DFT results

## Y2CoPdO6 (space group No. 14)
HSE results
calculated band gap: 2.37 eV

## GdGaI (space group No. 164)
r2SCAN+rVV10 results
nearest neighbours (Ga–Ga): 2.50 Å
nearest neighbours (Gd–Ga): 2.96 Å
nearest neighbours (Gd–I): 3.15 Å

## RbMnF4 (space group No. 14)
r2SCAN+U results
mean Bader charge (Rb): 0.93 e
mean Bader charge (Mn): 2.04 e
mean Bader charge (F): -0.74 e

## NaAgNpCl6 (space group No. 163)
r2SCAN+rVV10 shifted to the HSE06 gap results
onset of direct absorption at 1 per μm: 3.13 eV
calculated onset above band gap: 0.05 eV
onset of direct absorption at 10 per μm: 3.74 eV
direct absorption at 589 nm: 0.00 per μm
efficiency of an ideal solar cell 0.5 μm thick by direct absorption: 3.2 %

## Sr2Cu4AlGe3 (space group No. 115)
r²SCAN results
quadrupole coupling size (Al): 8.11 MHz
highest NQR line (Al): 2.43 MHz

## LiTl2MoF6 (space group No. 225)
r2SCAN+U results
field gradient Vzz (Li): 0.00 ×10²¹ V/m²
field gradient Vzz (Tl): 0.00 ×10²¹ V/m²
field gradient Vzz (Mo): 0.00 ×10²¹ V/m²
field gradient Vzz (F): 7.27 ×10²¹ V/m²
field gradient's asymmetry (F): 0.00

## ZrGe (space group No. 225)
r²SCAN results
reflectance (450 nm): 46 %
reflectance (550 nm): 49 %
reflectance (633 nm): 54 %
reflectance (650 nm): 55 %

## Zr2CuIn3 (space group Cm)
r²SCAN results
volume: 20.5 Å³/atom

## SrAg4In (space group F-43m)
r²SCAN results
states at the Fermi level per eV per atom of its element (Sr 4d): 0.41
states at the Fermi level per eV per atom of its element (Ag 4d): 0.043
states at the Fermi level per eV per atom of its element (In 5s): 0.062
states at the Fermi level per eV per atom of its element (In 5p): 1.03

## Ra2OsO5(OH) (space group No. 8)
r²SCAN results
distance to the next valence band of its spin: 1.55 eV

## C4H6N8O8 (space group No. 4)
HSE results
calculated least direct gap: 5.32 eV
calculated band gap with spin-orbit coupling: 5.31 eV

## RbK2GaI4 (space group No. 10)
r2SCAN+rVV10 shifted to the HSE06 gap results
refractive index at long wavelengths: 1.90
electronic permittivity: 3.60
refractive index at 589 nm: 1.97
birefringence at long wavelengths: 0.013
birefringence at 589 nm: 0.018
Abbe number: 17

## MgZn3Ga (space group No. 11)
r²SCAN results
electrons per atom (filled shells, Zn 3d): 10
band centre from the Fermi level (filled shells, Zn 3d): -8.00 eV
electrons per atom (filled shells, Ga 4s): 1.6
band centre from the Fermi level (filled shells, Ga 4s): -6.92 eV
electrons per atom (filled shells, Ga 4p): 3.4
band centre from the Fermi level (filled shells, Ga 4p): -3.62 eV

## C12H16Br2O2 (space group P-1)
r2SCAN+rVV10 results
energy above hull: 159 meV/atom
cohesive energy: 4.53 eV/atom
density: 1.95 g/cm³

## La2Cu5Zn (space group No. 63)
r²SCAN results
interband ε2 (0.5 eV): 119
interband ε2 (0.75 eV): 65
interband ε2 (1 eV): 46
interband ε2 (1.25 eV): 31
interband ε2 (1.5 eV): 23
interband ε2 (2 eV): 12

## ZrCoPtZn (space group No. 216)
r²SCAN results
colour CIELAB (L*): 76
colour CIELAB (a*): -3
colour CIELAB (b*): 2
colour CIELAB (C*): 4